| Compound | Space group | Theory | Result |
|---|---|---|---|
| LiTl3Th2Te6 | C2/m | r2SCAN+rVV10 | energy above hull 11 meV/atom; cohesive energy 4.04 eV/atom; density 7.26 g/cm³; formation energy with spin-orbit coupling -0.974 eV/atom |
| Ru3RhAl4 | I4/mmm | r2SCAN | mean Bader charge (Ru) -2.09 e; mean Bader charge (Rh) -2.02 e; mean Bader charge (Al) 2.07 e |